Compound, Space group, System, Functional, Remark, E_vac − E_VBM [eV], observed
CsAuBr3 perovskite, I4/mmm, "(100) surface, 15.9 Å film", HSE06@PBE, -, 6.75, -
Cl2KRb, "R-3m, No. 166", "(11-20) surface, t_film = 6.8 Å", PBEsol, -, 5.57, -
In3SSeTe, "Cm, No. 8", "2D slab, 2 monolayers", PBE+D3(BJ), -, 5.44, -
Ge2SiSn, "R3m, No. 160", "(11-20) surface, 8.4 Å film with H-terminated surfaces", PBE, -, 4.58, -
WZ InP, -, "(11-20) surface, t_film = 8.4 Å", HSE06@PBE, -, 5.77, InP (F-43m): ionisation energy = 5.85 eV
GeS3Se3Sn2, "Cm, No. 8", "2D slab, 1L nanosheet", rev-vdW-DF2, doubtful, 6.05, -
Zn3SeTe2, P3m1, "(11-20) surface, 4.3 Å film", PBEsol+D3, -, 5.54, -
wurtzite AlP, "P63mc, No. 186", "(10-10) surface, t_film = 13.5 Å", PBE, -, 5.69, -
Ca2HN, "P-3m1, No. 164", "(11-20) surface, t_film = 7.0 Å", PBEsol+D3, -, 2.40, -
GeO4Sn, "P-421m, No. 113", "(100) surface, t_film = 4.7 Å", PBE+D3(BJ), -, 8.35, -
N2SiZn, "R3m, No. 160", "(11-20) surface, t_film = 6.1 Å", HSE06@PBE, -, 6.65, -
AsGa, -, "(110)-oriented film, slab thickness of about 8 Å", PBEsol, -, 5.00, -
monoclinic ZrO2, P21/c, "(001) surface, 10.4 Å film", PBEsol, -, 7.05, -
MoS2Se2W, "Cm, No. 8", "2D slab, 2 monolayers", optB88-vdW, doubtful, 5.38, -
AlCl4Cr3O4, -, 2D slab, r2SCAN, doubtful, 6.41, -
ilmenite-type MgO3Ti, -, "(0001) surface, t_film = 14.0 Å", PBE, -, 4.29, -
Al4As5Ga, "Imm2, No. 44", "(100) surface, t_film = 6.1 Å", HSE06@PBE, -, 5.71, -
4H-Se2Sn, -, "2D slab, 2 monolayers", HSE06@PBE, -, 6.33, -
MgO2Zn, "R3m, No. 160", "(11-20) surface, t_film = 9.8 Å", PBE, -, 5.55, -
BiSb3Se2Te4, "Cm, No. 8", "2D slab, 2 monolayers", PBE+D3(BJ), -, 4.82, -
MoSSe, -, "arsenic replacing sulfur (As_S) in a sheet, x_As = 25%", HSE06, doubtful, 5.55, -
As4S3Se3, "Cm, No. 8", "2D slab, 1L nanosheet", PBE+D3(BJ), -, 5.30, -
K2Au2GeSe4, Fddd, "(010) surface, 7.0 Å film", PBE, -, 5.11, -
rocksalt AgCl, -, "(110) surface, t_film = 9.6 Å", r2SCAN, -, 5.79, AgCl (Fm-3m): ionisation energy = 7.55 eV (UPS)